Computed values

r²SCAN predicts that an interstitial chlorine atom in Al₃Nb (space group I4/mmm) (another low site, Cl next to 3 Al and 2 Nb, 1.35 Å from the nearest ideal Al site) has a shortest chlorine-aluminum distance of 2.05 angstrom and a shortest chlorine-niobium distance of 2.33 angstrom.